Calculations on rhombohedral ZrTaN₃ [R3̄, #148] with DFT (r2SCAN) yield a formation enthalpy of -1.47 eV per atom.
With DFT (r2SCAN), we obtain for AgPbZrVO6 [R3m] a formation enthalpy of -2.21 eV per atom.
With DFT (r2SCAN), we obtain for orthorhombic Mg₄BeSi₁₀O₂₅ [Cmme, #67] a formation enthalpy of -3.01 eV per atom.
With DFT (r2SCAN), we obtain for monoclinic Pt₂InSbSe₂ [P2₁, #4] a formation enthalpy of -0.56 eV per atom.
With r2SCAN+U, we obtain for WMo(BO3)2 [R-3] a formation enthalpy of -2.28 eV per atom.
Calculations on tetragonal BaMn₂As₂ [I4/mmm, #139] with DFT (r2SCAN) yield a formation enthalpy of -0.99 eV per atom.
With DFT (r2SCAN), we obtain for orthorhombic ScAlTiO₅ [Amm2, #38] a formation enthalpy of -3.45 eV per atom.
With DFT (r2SCAN), we obtain for BaSr3In5Ga3Ge15 [R3] a formation enthalpy of -0.29 eV per atom.